Computed values

Q: What does HSE06 on r²SCAN geometries give for an H atom (neighbours Ga at 1.68 Å (which has 4 O), Ga at 1.72 Å (4 O); nearest O at 2.47 and 2.51 Å) at an O vacancy with one H 3.6 Å away (charge -1; as H on metal; the missing O was bonded to 1 In and 2 Ga; the metals nearest to the vacant site are In at 1.5 Å, Ga at 1.7 Å, In at 2.5 Å, Ga at 3.0 Å and Ga at 3.3 Å) in indium gallium oxide (amorphous, 1 In per 2 Ga) (remark: such values missed their lab check, which had only other elements; a learned potential made the glass; metals trap two of the electrons, and in HSE06 such forms are almost never as stable as charge +1)?
A: The quadrupole coupling C_Q of ²H is 0.092 MHz and the field-gradient asymmetry η is 0.18.

Task: estimate the HSE06 on r²SCAN geometries result for an H atom (of a hydroxyl; nearest O at 1.000 and 1.65 Å; its O has Ga at 1.88 Å (which has 4 O), In at 2.21 Å (6 O)) at interstitial H (charge +1; as a hydroxyl; nearest metals Ga at 2.3 Å, In at 2.6 Å, Ga at 2.8 Å, Ga at 2.8 Å and Ga at 2.9 Å) in In-Ga-Zn oxide (amorphous, 1:2:1 metal atomic ratio) (remark: such values missed their lab check, which had only other elements; a learned potential made the glass).
Answer: quadrupole coupling C_Q of ²H 0.196 MHz and field-gradient asymmetry η 0.09

Task: estimate the HSE06 on r²SCAN geometries result for an H atom (neighbours Ga at 1.62 Å (which has 3 O), Ga at 1.78 Å (4 O); nearest O at 2.48 and 2.50 Å) at an O vacancy with one H 3.1 Å away (charge -1; as H on metal; the missing O was bonded to 2 Ga and 1 Zn; the metals nearest to the vacant site are In at 1.8 Å, Zn at 2.1 Å, Ga at 2.7 Å, In at 3.0 Å and Ga at 3.1 Å) in amorphous In-Ga-Zn oxide (In:Ga:Zn = 1:1:2) (remark: such values missed their lab check, which had only other elements; a learned potential made the glass; it may ionize in a larger cell; metals trap two of the electrons, and in HSE06 such forms are almost never as stable as charge +1).
Answer: quadrupole coupling C_Q of ²H 0.084 MHz and field-gradient asymmetry η 0.22

Task: estimate the HSE06 on r²SCAN geometries result for an H atom (of a hydroxyl; nearest O at 0.998 and 1.79 Å; its O has In at 2.12 Å (which has 6 O), In at 2.17 Å (6 O), In at 2.34 Å (6 O)) at interstitial H (charge +1; as a hydroxyl; nearest metals In at 2.4 Å, In at 2.4 Å, In at 2.7 Å, Ga at 2.7 Å and Ga at 2.9 Å) in indium gallium oxide (amorphous, 2 In per 1 Ga) (remark: such values missed their lab check, which had only other elements; a learned potential made the glass).
Answer: quadrupole coupling C_Q of ²H 0.200 MHz and field-gradient asymmetry η 0.08

Task: estimate the LAK on r²SCAN geometries result for an H atom (neighbours In at 1.77 Å (which has 5 O), Zn at 1.85 Å (4 O); nearest O at 2.27 and 2.48 Å) at interstitial H (charge -1; as H on metal; nearest metals In at 1.8 Å, Zn at 1.9 Å, In at 2.8 Å, Zn at 2.9 Å and In at 2.9 Å) in indium zinc oxide (amorphous, 5 In per 1 Zn) (remark: such values missed their lab check, which had only other elements; a learned potential made the glass; usually not the lowest form at this charge).
Answer: quadrupole coupling C_Q of ²H 0.075 MHz and field-gradient asymmetry η 0.04

Q: What does HSE06 on r²SCAN geometries give for an H atom (neighbours Ga at 1.69 Å (which has 4 O), Ga at 1.80 Å (5 O); nearest O at 2.36 and 2.46 Å) at an O vacancy with one H 4.2 Å away (charge -1; as H on metal; the missing O was bonded to 2 In and 2 Ga; the metals nearest to the vacant site are In at 1.6 Å, Zn at 1.8 Å, Ga at 1.9 Å, Ga at 3.1 Å and Ga at 3.6 Å) in In-Ga-Zn oxide (amorphous, 2:3:1 metal atomic ratio) (remark: such values missed their lab check, which had only other elements; a learned potential made the glass; it may ionize in a larger cell; metals trap two of the electrons, and in HSE06 such forms are almost never as stable as charge +1)?
A: The quadrupole coupling C_Q of ²H is 0.087 MHz and the field-gradient asymmetry η is 0.09.

Q: What does r2SCAN give for an H atom (neighbours Ga at 1.69 Å (which has 4 O), Ga at 1.88 Å (4 O); nearest O at 2.39 and 2.42 Å) at an O vacancy holding one H (charge +1; as H on metal; the missing O was bonded to 4 Ga; nearest metals Ga at 1.9 Å, Ga at 2.1 Å, Ga at 2.5 Å, Ga at 2.7 Å and Ga at 3.0 Å) in indium gallium oxide (amorphous, 1 In per 5 Ga) (remark: such values missed their lab check, which had only other elements; a learned potential made the glass; the structure isn't a minimum in HSE06; includes a lasting rearrangement of the glass)?
A: The quadrupole coupling C_Q of ²H is 0.041 MHz and the field-gradient asymmetry η is 0.87.

Task: estimate the r2SCAN result for an H atom (of a hydroxyl; nearest O at 1.007 and 1.55 Å; its O has Ga at 1.86 Å (which has 4 O), Ga at 2.04 Å (5 O)) at interstitial H (charge +1; as a hydroxyl; nearest metals Ga at 2.3 Å, Ga at 2.5 Å, Zn at 2.6 Å, Ga at 2.6 Å and Zn at 3.1 Å) in gallium zinc oxide (amorphous, 5 Ga per 1 Zn) (remark: such values missed their lab check, which had only other elements; a learned potential made the glass).
Answer: quadrupole coupling C_Q of ²H 0.171 MHz and field-gradient asymmetry η 0.10

Q: What does LAK on r²SCAN geometries give for an H atom (of a hydroxyl; nearest O at 0.968 and 2.44 Å; its O has Ga at 1.92 Å (which has 5 O), In at 2.21 Å (6 O)) at interstitial H (charge -1; as a hydroxyl; nearest metals Ga at 2.4 Å, In at 2.8 Å, Zn at 2.9 Å, Zn at 3.0 Å and Ga at 3.6 Å) in amorphous In-Ga-Zn oxide (In:Ga:Zn = 3:2:1) (remark: such values missed their lab check, which had only other elements; a learned potential made the glass; it may ionize in a larger cell; metals trap two of the electrons, and in HSE06 such forms are almost never as stable as charge +1; includes a lasting rearrangement of the glass)?
A: The quadrupole coupling C_Q of ²H is 0.291 MHz and the field-gradient asymmetry η is 0.07.

Q: What does HSE06 on r²SCAN geometries give for an H atom (neighbours Zn at 1.58 Å (which has 3 O), Zn at 1.88 Å (2 O); nearest O at 2.79 and 2.97 Å) at an O vacancy holding one H (charge -1; as H on metal; the missing O was bonded to 1 In and 2 Zn; nearest metals Zn at 1.8 Å, In at 2.4 Å, Zn at 2.4 Å, In at 3.4 Å and Zn at 3.7 Å) in indium zinc oxide (amorphous, 1 In per 1 Zn) (remark: such values missed their lab check, which had only other elements; a learned potential made the glass; it may ionize in a larger cell; metals trap two of the electrons, and in HSE06 such forms are almost never as stable as charge +1)?
A: The quadrupole coupling C_Q of ²H is 0.057 MHz and the field-gradient asymmetry η is 0.55.

Task: estimate the HSE06 on r²SCAN geometries result for an H atom (of a hydroxyl; nearest O at 0.967 and 2.06 Å; its O has Ga at 1.87 Å (which has 4 O), Ga at 1.98 Å (5 O)) at interstitial H (charge +1; as a hydroxyl; nearest metals Ga at 2.4 Å, Ga at 2.4 Å, Ga at 2.8 Å, Ga at 3.0 Å and Ga at 3.3 Å) in Ga₂O₃ (amorphous) (remark: such values missed their lab check, which had only other elements; a learned potential made the glass).
Answer: quadrupole coupling C_Q of ²H 0.292 MHz and field-gradient asymmetry η 0.08

Task: estimate the r2SCAN result for an H atom (of a hydroxyl; nearest O at 0.966 and 2.50 Å; its O has Zn at 2.05 Å (which has 5 O), In at 2.17 Å (6 O), Zn at 2.38 Å (5 O)) at interstitial H (charge -1; as a hydroxyl; nearest metals Zn at 2.5 Å, In at 2.8 Å, Zn at 2.9 Å, Zn at 3.1 Å and In at 3.1 Å) in indium zinc oxide (amorphous, 1 In per 2 Zn) (remark: such values missed their lab check, which had only other elements; a learned potential made the glass; it may ionize in a larger cell; metals trap two of the electrons, and in HSE06 such forms are almost never as stable as charge +1).
Answer: quadrupole coupling C_Q of ²H 0.302 MHz and field-gradient asymmetry η 0.02

Q: What does HSE06 on r²SCAN geometries give for an H atom (of a hydroxyl; nearest O at 0.969 and 2.25 Å; its O has Ga at 1.88 Å (which has 4 O), In at 2.18 Å (6 O)) at interstitial H (charge +1; as a hydroxyl; nearest metals Ga at 2.4 Å, In at 2.6 Å, Zn at 2.7 Å, Ga at 2.9 Å and Zn at 3.4 Å) in low-density non-crystalline InGaZnO₄ (mass density 5.24 g/cm³) (remark: such values missed their lab check, which had only other elements; a learned potential made the glass)?
A: The quadrupole coupling C_Q of ²H is 0.289 MHz and the field-gradient asymmetry η is 0.06.

Task: estimate the HSE06 on r²SCAN geometries result for an H atom (neighbours In at 2.02 Å (which has 5 O), In at 2.11 Å (4 O); nearest O at 2.67 and 2.74 Å) at an O vacancy holding one H (charge -1; as H on metal; the missing O was bonded to 4 In; nearest metals In at 2.2 Å, In at 2.3 Å, In at 2.5 Å, In at 2.6 Å and Ga at 3.5 Å) in In-Ga-Zn oxide (amorphous, 3:1:1 metal atomic ratio) (remark: such values missed their lab check, which had only other elements; a learned potential made the glass; it may ionize in a larger cell; metals trap two of the electrons, and in HSE06 such forms are almost never as stable as charge +1).
Answer: quadrupole coupling C_Q of ²H -0.022 MHz and field-gradient asymmetry η 0.86

Task: estimate the HSE06 on r²SCAN geometries result for an H atom (neighbours Zn at 1.66 Å (which has 3 O), Zn at 1.78 Å (4 O); nearest O at 2.53 and 2.67 Å) at an O vacancy holding one H (charge +1; as H on metal; the missing O was bonded to 4 Zn; nearest metals Zn at 1.7 Å, Zn at 2.0 Å, Zn at 2.2 Å, Zn at 2.7 Å and Zn at 3.2 Å) in amorphous Ga-Zn oxide (Ga:Zn = 1:2) (remark: such values missed their lab check, which had only other elements; a learned potential made the glass).
Answer: quadrupole coupling C_Q of ²H 0.055 MHz and field-gradient asymmetry η 0.38

Task: estimate the HSE06 on r²SCAN geometries result for an H atom (neighbours Ga at 1.61 Å (which has 3 O), Zn at 1.86 Å (3 O); nearest O at 2.76 and 2.81 Å) at an O vacancy holding two H (charge +2; as one H on metal and a hydroxyl; the missing O was bonded to 1 Ga and 3 Zn; nearest metals Ga at 1.8 Å, Zn at 1.9 Å, Zn at 2.5 Å, Ga at 3.2 Å and Zn at 3.2 Å) in amorphous Ga-Zn oxide (Ga:Zn = 1:5) (remark: such values missed their lab check, which had only other elements; a learned potential made the glass).
Answer: quadrupole coupling C_Q of ²H 0.068 MHz and field-gradient asymmetry η 0.28